Calculated properties

| compound | space group | case | method | mean electron mass [m_e] |
|---|---|---|---|---|
| GaS (gallium(II) sulfide) | No. 186 | +3.38% shear strain between [1-100] and [11-20] | PBE+D3(BJ) | 0.46 |
| potassium lanthanum tin oxide (KLaSn2O6) | No. 123 | - | PBE+U | 0.21 |
| GeN4Si2 | No. 11 | +1% uniaxial strain along [001] | GFN1-xTB (tight binding) | 0.96 |
| Zn2SSe | P3m1 | -0.5% biaxial strain in the (0001) plane | DFT (r2SCAN) | 0.17 |
| wurtzite magnesium telluride | - | +1% biaxial strain in the (0001) plane | DFT (PBE) | 0.17 |
| barium lead hafnium oxide (BaPbHf2O6) | No. 25 | - | DFT (PBEsol) | 0.92 |
| ordered CdCl1.5Br0.5 | No. 156 | - | PBE+D3(BJ) | 0.35 |
| Gd2O3 | Ia-3 | - | DFT (r2SCAN) | 0.58 |